Calculated properties

[PBEsol] calcite-type FeBO₃, +1.6% uniaxial deformation along [0001] (remark: not the ground state): net magnetic moment μ = 0.92 μB/atom